Ag15MoI2F12 (space group C2/m) by HSE06 => calculated band gap 0.16 eV
Ni2In-type calcium fluoride by r2SCAN => D_calc 3.60 g/cm³, energy relative to competing phases 191 meV per atom [measured: CaF2 (Fm-3m): density 3.18 g/cm³ (natural)]
Ti12V2Mo2N15 (space group Immm) by r2SCAN => magnetic moment per atom 0.04 Bohr magnetons per atom
Bi3Mn2SbSeS7 (space group P21/m) by r²SCAN+rVV10 => largest local moment 4.26 Bohr magnetons, magnetization 0.00 T, E(lowest non-FM order) − E(FM) -18 meV per magnetic atom
Ba4Ge2O (space group P21/m) by r²SCAN+rVV10 => formation enthalpy -1.21 eV atom⁻¹
BiSb3S6 (space group P21/m) by HSE06 => calculated band gap 1.40 eV
KMn2Fe8GaAs4 (space group P4/m) by r2SCAN => largest local moment 3.34 Bohr magnetons, magnetization 1.32 T, magnitude of the spin polarization at the Fermi level 22 %, E(lowest non-FM order) − E(FM) 24 meV per magnetic atom
Zn2Ti3O8 (space group P4332) by r2SCAN => formation enthalpy -2.82 eV atom⁻¹
L21 Co2MnGe, (110)-oriented surface by r2SCAN => non-dissociative NH3 adsorption energy with the r2SCAN functional -0.76 eV
Na3LuY2(P2S6)3 (space group P-1) by r²SCAN+rVV10 => calculated band gap 2.88 eV
Na2BaCu4O8 (space group Immm) by r2SCAN => magnetic moment per atom 0.00 Bohr magnetons per atom
Sc2ZrC2Bi2 (space group R3m) by r²SCAN+D4 => sliding barrier ΔE_slide 1.08 meV/Å^2, interlayer slip barrier (harder-to-shear interface if there are two) 1.08 meV/Å^2
GeSi2O6 (space group C2/c) by r²SCAN+rVV10 => CB to CB+1 separation ΔE at the CBM k-point 2.23 eV, minimum splitting between the top two valence bands near the VBM 0.22 eV, lowest hole effective mass in any crystal direction 1.75 mₑ, maximum eigenvalue of the hole effective-mass tensor 4.60 mₑ, abs(E_v↑ − E_v↓) 0.00 eV, VB1–VB2 splitting at the VBM 0.42 eV
ordered CdTe0.25Se0.75 (space group P-43m), (110)-oriented surface by HSE06, as a correction to r²SCAN+rVV10 => HSE06 ionization potential 6.07 eV, electron affinity χ of the lowest-energy surface calculated with HSE06 4.61 eV
SrLa2Al2TiO9 (space group P3c1) by r2SCAN => magnetic moment per atom 0.00 Bohr magnetons per atom
ordered Mg0.25Hg0.25Cd0.25Zn0.25Te (space group I-4) by the study of doping limits (r²SCAN, against HSE06's band edges) => Fermi-level limit for hole doping, measured upward from the top of the valence band -0.05 eV, n-type Fermi-level limit below E_C 0.05 eV
NbO(AsO4) (space group Pna21) by DD-r²SCANH with spin-orbit coupling => calculated band gap 5.48 eV
corundum-type indium oxide (space group R-3c) by QSGW with the vertex => E_g (QSGW with vertex corrections) 3.83 eV, minimum direct band gap from QSGW with vertex corrections 3.85 eV [measured: optical gap 3.7 eV (corundum (α)); In2O3 (bixbyite, Ia-3): band gap 2.93 eV]
Na2Li2Cu6Mg2As4S13 (space group I222), (100)-oriented surface by r2SCAN => VBM depth below vacuum 5.09 eV
Cs8Pb7HgBr24 (space group P-1), (-111) surface by r²SCAN+rVV10 (remark: perhaps lowered by a distortion) => surface energy 0.29 J/m2
ZnBeS2 (space group I-42d), sulfur monovacancy by the study of a defect in DD-RSH-CAM (with r²SCAN's lattice and size correction) => anion-vacancy donor transition level below E_C calculated with DD-RSH-CAM 2.56 eV, DD-RSH-CAM acceptor ionisation energy of the defect, measured from the valence band edge 4.33 eV, min(E_T − E_V, E_C − E_T) for the deepest defect level in DD-RSH-CAM 2.15 eV
Mg3VS4 (space group Cmmm), neutral V vacancy by r2SCAN => net magnetic moment of the vacancy supercell relative to the pristine supercell 1.85 Bohr magnetons
Ra2SnO4 (space group I4/mmm), element: O, temperature: 1200, vacancies: 2 by PET-MAD corrected by r²SCAN, by classical dynamics => log₁₀ D*(O) (value or upper bound, 1200 K, 2% O vacancies, MD with a DFT-corrected MLIP) -7.55 cm²/s, log₁₀ of the 1200 K O ionic conductivity σ (O vacancy fraction 2%, may be an upper limit) -2.08 log₁₀ of S/cm, Arrhenius activation energy of oxygen diffusivity with 2% of oxygen sites unoccupied from MD simulations using a DFT-corrected machine-learning potential 0.76 eV
La3Lu3MoSb2 (space group P-62m), (21-30) surface by r2SCAN => surface energy 0.92 J/m2